## PrOsPO (space group P4/nmm)
r2SCAN results
elastic modulus c11: 252 GPa
elastic modulus c12: 104 GPa
elastic modulus c13: 77.5 GPa
elastic modulus c33: 144 GPa
elastic modulus c44: 35.8 GPa
elastic modulus c66: 110 GPa

## Ta₄Cr₉ (space group R3̄m)
r2SCAN results
remark: metallic, and in good metals electrons carry most of the heat
Pugh's ductility index (B/G): 2.38
v_l: 5.57 km/s
transverse sound velocity: 2.89 km/s
mean sound speed: 3.24 km/s
Debye temperature (Θ_D): 403 K
minimum lattice contribution to the thermal conductivity: 1.1 W m-1 K-1

## BaPd₄Sn₁₂ (space group Im3̄)
r2SCAN results
formation enthalpy: -0.35 eV per atom

## Zr₅Mn₄Rh (space group P4/mmm)
r2SCAN results
electron occupation of the 4d subshell per zirconium atom: 3.2
mean energy of the filled zirconium 4d states measured from the Fermi level: -2.04 eV
electron occupation of the 3d subshell per manganese atom: 5.6
mean energy of the filled manganese 3d states measured from the Fermi level: -2.78 eV
electron occupation of the 4d subshell per rhodium atom: 8.3
mean energy of the filled rhodium 4d states measured from the Fermi level: -3.17 eV